Compound & Space group & System & Functional & Remark & Result \\
\hline
Si2H6* → SiH3SiH2* + H* on the Ni-terminated (100) surface of δ-Ni2Si (b < a < c setting) with 5.7 CO/nm² preadsorbed & - & simulation cell of 1.05 nm² in the surface plane & harmonic transition-state theory on rev-vdW-DF2 & this method missed its lab check on clean surfaces' barriers; an adsorbate has partly split; it may split as it lands & log10(k_f/s⁻¹) at 200 °C 12.2; log10(k_f/s⁻¹) at 300 °C 12.4; log10(k_f/s⁻¹) at 400 °C 12.5 \\
HfZrO4 & Pc & substitutional S on the O site, O site, 2 Hf + 1 Zr neighbours at a mean 2.11 Å, net moment 1 μB at charge +3 and 0 μB at charge +2, metastable form at charge +2 & r2SCAN & one charge is never the lowest (negative U); such energies were too low in their lab check & vertical emission energy for radiative electron capture at charge state +3 2.84 eV \\
wurtzite AlN & P63mc & substitutional Si on the Al site next to substitutional Si on the Al site, charge 0, C1 but nearly Cs symmetry, local vibrational mode: the highest of 2, mainly a stretch of N-Si & r2SCAN & may lie within the host's longitudinal optical band & fraction of the mode's kinetic energy on one N atom 1.71 Å from the defect Si atom 0.60; fraction of the mode's kinetic energy on the defect Si atom that is closer to its nearest N 0.19 \\
Cu(100) (clean surface) & - & N atom (bonded to 2 H and C, and to Cu of the surface) of intact adsorbed aniline, at a coverage of 0.99/nm² & r2SCAN ΔSCF on r2SCAN+rVV10 geometries & its lab check passed, but had no case like this & BE(N 1s) relative to the Fermi edge with single-line experimental calibration 400.58 eV \\
Rh & Fm-3m & cleavage through a sheet of Ir on Rh sites in the (111) plane, Ir areal density 4.0 nm⁻², i.e. 1 per 4 in-plane primitive cells, uncharged cell, interlayer spacing 2.19 Å at the cut & r2SCAN & not checked against measurements & change in unrelaxed cleavage energy per Ir atom with respect to the pristine crystal 0.16 eV; theoretical cohesive strength for rigid-block separation 35.9 GPa; relative change in peak traction with respect to the pure crystal 4.0 % \\
amorphous In-Ga-Zn oxide (In:Ga:Zn = 1:4:1) & - & O atom (bonded to 2 Ga and 1 Zn; 3.94 Å from the defect) at an O vacancy (charge +2; the missing O was bonded to 1 In and 2 Ga; nearest metals Ga at 2.1 Å, In at 2.1 Å, Ga at 2.6 Å, Ga at 3.0 Å and In at 3.5 Å) & HSE06 on r2SCAN geometries & such values missed their lab check; a learned potential made the glass & nuclear quadrupole coupling constant C_Q of ¹⁷O 6.48 MHz \\
TiSi & Pnma & dissolved Zn, rich limits set by the pure elements or spontaneous vacancies, ignoring other compounds & optB86b-vdW on r2SCAN geometries & not checked against measurements & activation energy for interstitial diffusion at equilibrium under Ti-rich conditions, referenced to the most stable site 6.05 eV; activation energy for interstitial diffusion at equilibrium under Si-rich conditions, referenced to the most stable site 4.51 eV \\
amorphous In-Ga-Zn oxide (In:Ga:Zn = 3:2:1) & - & O atom (bonded to 2 In and 1 Ga; 3.29 Å from the defect) at an O vacancy holding one H (charge -1; as H on metal; the missing O was bonded to 3 In; nearest metals In at 1.9 Å, In at 2.0 Å, In at 2.4 Å, In at 3.0 Å and Ga at 3.5 Å) & HSE06 on r2SCAN geometries & such values missed their lab check; a learned potential made the glass; metals trap two of the electrons, and in HSE06 such forms are almost never as stable as charge +1 & nuclear quadrupole coupling constant C_Q of ¹⁷O -4.65 MHz \\
Mo & Im-3m & Si-N pair (Si on Mo's site and interstitial N), 108-site supercell, 3.53 Å apart, sharing 2 host neighbours, N beside 6 Mo & RPBE on rescaled r2SCAN geometries & not checked against measurements; the interaction reaches far, so further shells and periodic images may matter & E_bind (> 0 attractive, < 0 repulsive) 0.098 eV \\
Al & Fm-3m & randomly placed Zr atoms on Al sites, concentration of 12.0 per 100 host sites & PBEsol & - & N(E_F) 0.47 states/(eV atom) \\
Al on the W site at the coincidence interface between tetragonal WSi2(110) and N-terminated TiN(111) & - & one solute atom per 0.71 nm², with TiN strained 1.2% and 0.4% to fit a 4:9 surface-cell match at 0.2° rotation & PBEsol & not checked against measurements; an idealized interface, with no sites tried inside the TiN; the solute relaxes over 1 Å off that site & lowest segregation energy, referenced to a substitutional site in bulk WSi2 (negative values favour segregation) -4.16 eV \\
Au & Fm-3m & La on Au's site at the coherent twin boundary on (111) & r2SCAN (VASP) & not checked against measurements & segregation energy at the site closest to the fault plane (negative = bound) -0.079 eV \\
diamond cubic Si & Fd-3m & Ru interstitial, spin state with total moment 1 μB for defect charge +1 and 2 μB for defect charge 0 & HSE06 & such energies were too low in their lab check & vertical emission energy for radiative electron capture at charge state +1 1.00 eV; Franck-Condon photoionization energy for electron release from charge 0 1.06 eV; E_em for hole capture at q = 0 (vertical, if radiative) 0.08 eV; vertical photoionization energy for hole emission from charge state +1 0.14 eV \\
SiH3N(CH3)2 adsorbed on Si-terminated tetragonal MoSi2(112) precovered with 6.5 Br per nm² & - & 1.24 nm² cell & rev-vdW-DF2 & this method missed its lab check on clean surfaces; the surface itself rearranges; the layer rearranges into a higher form than its reference, and a lower one may exist; the layer has a lower arrangement that the search missed & surface binding energy of the adsorbate, E_b (negative if bound) -0.46 eV; change in E_ads with respect to the pristine surface (positive = less strongly bound) 0.82 eV \\
SiH2I2(ads) → SiHI2(ads) + H(ads) on iPr-amd-precovered (1.3 nm⁻²) Ni/Si-terminated NiSi(111) & - & 1.54 nm² cell, iPr-amd: N,N'-diisopropylacetamidinate & rev-vdW-DF2 & - & transition-state Si–H bond length for the bond being broken 1.59 Å; magnitude of the TS imaginary frequency with the slab atoms held fixed 40 cm⁻¹; net adsorbate charge at the transition state from Bader analysis -0.15 e; ZPVE correction to the forward barrier height -0.05 eV \\
gas-phase reaction GeCl2F2 + HF → GeClF3 + HCl & - & - & PW6B95-D3(BJ)//ωB97X-D3(BJ) & - & enthalpy of reaction at 298 K 6.6 kJ/mol \\
a-In-Ga-O (cation ratio In:Ga = 2:1) & - & Ga atom (bonded to 5 O; 3.82 Å from the defect) at an O vacancy (charge 0; the missing O was bonded to 2 In and 1 Ga; nearest metals Ga at 1.6 Å, In at 2.0 Å, In at 2.6 Å, In at 3.1 Å and In at 3.4 Å) & r2SCAN & such values missed their lab check; a learned potential made the glass & ⁷¹Ga quadrupole coupling constant (C_Q) -9.7 MHz; asymmetry parameter of the nuclear quadrupole interaction 0.65 \\
a-In-Zn-O (cation ratio In:Zn = 5:1) & - & O atom (bonded to 3 In and 1 Zn; 3.06 Å from the defect) at interstitial H (charge -1; as H on metal; nearest metals In at 1.8 Å, In at 1.9 Å, In at 3.0 Å, In at 3.5 Å and Zn at 3.6 Å) & HSE06 on r2SCAN geometries & such values missed their lab check; a learned potential made the glass; usually not the lowest form at this charge & nuclear quadrupole coupling constant C_Q of ¹⁷O 1.94 MHz \\
monoclinic HfO2 & - & substitutional Sn on the Hf site next to substitutional Y on the Hf site, charge 0, spin 1/2, about C1 symmetry, nucleus: O with 3 Hf at 2.05 to 2.13 Å, 2.74 Å from the atom with the most spin & PBEsol on HSE06 geometries & the sign means little, as η is near 1 & ¹⁷O NQCC -0.41 MHz \\
a-Si:H with C_H = 10 at.% (simulation cell: H12Si108) & - & reaction Si-H + NH3 → Si-NH2 + H2 of one molecule with one Si-H bond, single Si–H bond (1.5 Å) chosen for a low TS energy, attacked Si with neighbours H at 1.50, Si at 2.32, Si at 2.36, Si at 2.37 Å, leaving H with 1 Si neighbours & r2SCAN on r2SCAN+rVV10 geometries & not checked against measurements; a learned potential made the glass; some cells of the glass have a lower form & relative energy ΔE of the reactant complex (free gas + empty glass = 0) 0.12 eV \\
gaseous WOF2 & - & name: difluorooxotungsten & binary-encounter-Bethe (BEB) theory on G0W0 levels//ωB97X-D3(BJ) & not checked against measurements & total electron-impact ionization cross section at 70 eV 8.17 Å²; total electron-impact ionization cross section at 100 eV 8.42 Å²; total electron-impact ionization cross section at 200 eV 7.34 Å²; total electron-impact ionization cross section at 500 eV 4.68 Å²; total electron-impact ionization cross section at 1000 eV 2.94 Å² \\
vapor-phase conversion of RuCl2(CO)2 into Ru(SiH2Cl)Cl3(CO)2 via SiH2Cl2 oxidative addition & - & - & r2SCAN-D4//ωB97X-D3(BJ) (ωB97X-V for some structures) & the same calculation in ωB97M-V missed its lab check on activation energies; the saddle lies below the product; a lower saddle may exist & enthalpy of activation at 298 K (triplet pathway, from separated reactants) 144.1 kJ/mol \\
zinc-blende ZnS & - & substitutional C on the S site & G₀W₀@r2SCAN + r2SCAN relaxation energies & the host's gap may be too narrow; not converged with the cell's size; not checked against measurements & trap level E_t − E_v (-/2-) 2.17 eV \\
adsorbate-free cubic-phase TaN(100) with structural distortion & - & C atom (bonded to 3 H and Pt, and to Ta of the surface) of intact adsorbed Pt(MeCp)Me3, at a coverage of 0.65/nm² & RPBE ΔSCF on r2SCAN+rVV10 geometries & not checked against measurements; the thin slab distorts; the surface is metastable, as it has a lower form; partly dissociated, with a bond stretched by over 18%; the slab is probably too thin, so it may be 0.4 eV off & C 1s BE shift (adsorbate-free surface WF added, ref. C bonded to 3 H and Pt in MeCpPtMe3 gas) -2.03 eV \\
a-Ga-Zn-O (cation ratio Ga:Zn = 5:1) & - & O atom (bonded to 2 Ga and 1 Zn; 3.71 Å from the defect) at an O vacancy holding one H (charge -1; as H on metal; the missing O was bonded to 3 Ga; nearest metals Ga at 1.8 Å, Ga at 1.8 Å, Ga at 1.9 Å, Zn at 3.6 Å and Ga at 3.6 Å) & r2SCAN & not checked against measurements; a learned potential made the glass; metals trap two of the electrons; without the cell's charged background, about 0.2 eV higher per unit of positive charge; with the core hole its sign may differ & initial-state O 1s core-level shift (CLS) from the mean O binding energy in the defect-free film -0.30 eV; O 1s BE shift (initial state only, same atom, defective minus pristine) -0.01 eV \\
F-terminated α-Al2O3(0001) (10.2 F/nm²) & - & ligand transfer F* + B(CH3)3 → CH3* + BF(CH3)2, which hands CH3 to a top Al atom (originally bonded to 2 O and 2 F), lateral cell area of 1.37 nm² & HSE06-D3(BJ)//r2SCAN+rVV10 & r2SCAN+rVV10 missed its lab check on barriers; a more strongly bound state lies off this path; the starting site has a lower form & maximum energy climb along the path through desorption, from any state to a later one 0.36 eV \\
a Si dangling bond (backed by two Si and one O) near the interface of SiO2 on Si(001) (model 3) & - & 0.7 Å into the Si from interface 2, total charge -1, reaction: Si-H + H in a bond of the channel → bare Si + H2 & HISS & one path at one site in one model; the bonds that change differ from those named; more than one step, with one saddle converged; the same calculation in HSE06 missed its lab check & ΔE‡ (forward) 1.22 eV \\
NiAl & Pm-3m & Ir migration by the vacancy mechanism, starting from Ir on Al's site and a vacancy of Al, whose lowest pair has Ir moved to Ni's site & RPBE on r2SCAN geometries & not checked against measurements; a lower, disordered structure isn't counted & binding energy of the solute–vacancy pair (positive values mean binding) 0.38 eV \\
RP-phase Sr5Ti4O13 with 1 Sn_Ti per 2 f.u. & - & unstressed, C2 symmetry, parent RP cell axes ordered a ≤ b & PBEsol on r2SCAN+rVV10 geometries & this method missed its lab check & ε_∞,aa 5.56; ε_∞ along b 5.56; clamped-ion dielectric constant in the c direction 5.39 \\
4H-SiC & P63mc & Ga on Si's site next to interstitial H, on the quasi-cubic site of Si, net spin 1 μB at charge -1 and 0 μB at charge -2 & DD-r2SCAN + one-dimensional multiphonon theory with HSE06 coupling & one charge is never the lowest (negative U); the pair isn't bound at some charges; from an extrapolated curve; other routes probably dominate; such values missed their lab check badly, and real capture can be far faster & direct MPE hole capture cross section at room temperature (initial charge -2) 2.3e-18 cm² \\
adsorbed methanol on the bare (0001) surface of rhenium & - & coverage 0.95 × 10¹⁴ cm⁻², molecular state & rev-vdW-DF2 & - & length of the shortest adsorbate-to-surface O-Re bond 2.31 Å \\
MoC & P-6m2 & Ir migration by the vacancy mechanism, on C's site, paired with a vacancy of C, rich limits set by the pure elements or spontaneous vacancies, ignoring other compounds & optB86b-vdW on r2SCAN geometries & the same calculation in r2SCAN missed its lab check; may not be converged with the cell's size; an upper bound; diffusion in real samples may be far faster & Q with thermal equilibrium vacancies (Mo-rich limit) 3.58 eV; Q with thermal equilibrium vacancies (C-rich limit) 4.03 eV \\